Computed values

monoclinic AsCl6Cs (space group C2/c) by r²SCAN+rVV10 → theoretical minimum direct band gap 1.60 eV
rhombohedral HSe2U (space group R3m) by r²SCAN+rVV10 → theoretical minimum direct band gap 0.50 eV, theoretical band gap including spin-orbit coupling 0.00 eV
monoclinic RaRbS4V (space group P21/m) by HSE06 → theoretical minimum direct band gap 2.63 eV, theoretical band gap including spin-orbit coupling 2.56 eV, theoretical spin-orbit-corrected direct band-gap energy 2.62 eV
orthorhombic AsCa2PZn (space group Cmc21) by HSE06 → theoretical minimum direct band gap 1.84 eV, theoretical band gap including spin-orbit coupling 1.58 eV
orthorhombic Br3K2Rb (space group Immm) by HSE06 → theoretical minimum direct band gap 5.61 eV, theoretical band gap including spin-orbit coupling 5.44 eV, theoretical spin-orbit-corrected direct band-gap energy 5.44 eV
orthorhombic ClO8Si2Sm3 (space group Pnma) by HSE06 (remark: 4f levels left out) → theoretical minimum direct band gap 6.22 eV
orthorhombic Cl6FeMnRb2 (space group Immm) by HSE06 → theoretical minimum direct band gap 3.59 eV
KPbSbBr6 (space group P-31c) by r²SCAN+rVV10 → theoretical minimum direct band gap 2.99 eV, theoretical band gap including spin-orbit coupling 2.65 eV
tetragonal BaNa2O4Sn (space group I-42m) by HSE06 → theoretical minimum direct band gap 4.20 eV, theoretical band gap including spin-orbit coupling 4.19 eV, theoretical spin-orbit-corrected direct band-gap energy 4.19 eV
orthorhombic CdCl3H3O (space group Pnma) by HSE06 → theoretical minimum direct band gap 5.09 eV, theoretical band gap including spin-orbit coupling 4.97 eV
monoclinic La2Rb2S6U (space group C2/m) by r²SCAN+rVV10 → theoretical minimum direct band gap 0.97 eV, theoretical band gap including spin-orbit coupling 0.79 eV
tetragonal MnO4Pb2 (space group P-421c) by r²SCAN+U → theoretical minimum direct band gap 1.83 eV, theoretical band gap including spin-orbit coupling 1.63 eV